Simulation summary

Compound; System; Method; Remark; Isotropic ¹⁷⁵Lu hyperfine coupling a [MHz]; Axial ¹⁷⁵Lu hyperfine coupling b (A∥ = a + 2b) [MHz]
monoclinic HfO2; (Li_i–Lu_Hf) defect complex, charge +1, spin 1/2, about C1 symmetry, nucleus: Lu with 7 O at 2.18 to 2.31 Å and 1 Li at 2.60 Å, part of the defect, 2.31 Å from the atom with the most spin; r2SCAN on HSE06 geometries; the isotropic part lacks core polarization; -16.3; 1.50